Computed values

compound & symmetry & case & experimental value & method & remark & result \\
\hline
Cd5 S5 Se1 Zn1 & P3m1 & - & - & PET-OMAD-S (machine-learned potential) & - & mean atomic volume 24.3 Å³/atom \\
normal spinel magnesium aluminium oxide & - & - & - & PBE+D3(BJ) & - & calculated minimum direct energy gap 5.361 eV \\
FePd (iron palladium) & R-3m & - & FePd (disordered fcc, Fm-3m): saturation moment per atom = 1.5 μB (298 K, atomically disordered) & PW91 & - & net magnetization 1.61 μB per atom \\
HfTiSe4 & - & sheet, +1.5% biaxial strain in its plane & - & DFT (PBE) & - & electron affinity 5.32 eV \\
Al1 N5 Sc2 Y2 & R3m & +2.25% biaxial strain in the (0001) plane, other dimensions held & - & DFT (PBEsol) & - & avg. NN distance rNN 2.288 Å; d_min(N–first shell) 2.206 Å; maximum first-shell bond length around nitrogen 2.395 Å \\
Se2 Te2 Ti1 V1 & - & atomically thin sheet, +2% biaxial strain in its plane & - & PW91 & - & density of states within about 0.2 eV of the Fermi energy 0.508 states/eV per atom; spin polarization around the Fermi energy 58.22 %; maximum local spin moment 1.224 μB \\
MnO2 (manganese(IV) oxide) & I41/amd & - & MnO2 (pyrolusite, P42/mnm): formation enthalpy = -124.2 kcal/mol (298 K) & DFT (PBEsol) & not the ground state & formation energy per atom -1.69 eV/atom \\
As2 Ga4 N1 Sb1 & Pmm2 & - & - & AM05 & doubtful: it includes the strain energy of another functional's geometry & formation energy per atom -0.10 eV/atom \\
RuPdGe2 & Pmc21 & - & - & DFT (r2SCAN) & - & formation energy per atom -0.37 eV/atom \\
Be4ReGa & F-43m & - & - & AM05 & - & calculated VBM–CBM gap 0.00 eV \\
Ge3 N8 Si3 & R3 & +3% uniaxial strain along [0001] & - & MACE-MPA-0 (machine-learned potential) & - & strain energy Es 10.72 meV per atom; uniaxial stress (tension positive) 10.48 GPa \\
Al1 Ga2 In1 O6 & Cm & - & - & DFT (PBE) & doubtful & mh* (harmonic average over directions) 4.375 m_0 \\
CuAu-I GaAlAs2 & - & -1% biaxial strain in the (001) plane & - & DFT (LDA) & - & conduction-band effective mass 0.15 m_0 \\
Al1 Ga5 N6 & Cm & +0.8% biaxial strain in the (010) plane & - & SevenNet-l3i5 (machine-learned potential) & - & mean atomic volume 11.7 Å³/atom \\
perovskite sodium trifluorozincate & - & -1.5% biaxial strain in the (001) plane & - & DFT (PBE) & doubtful & mh* (harmonic average over directions) 1.644 m_0 \\
ScCl3 (scandium trichloride) & R-3 & +1.5% biaxial strain in the (0001) plane & - & r2SCAN+rVV10 & - & lowest optical-branch frequency at the BZ center (negative for an imaginary mode) 82.94 cm⁻¹ \\